{"compound": "RbLaO2", "space_group": "R3m", "method": "HSE06", "calculated Eg^dir [eV]": 5.270}
{"compound": "ThTeF2", "space_group": "Pmmn", "system": "-0.8% uniaxial deformation along [001]", "method": "r2SCAN", "calculated Eg^dir [eV]": 1.694}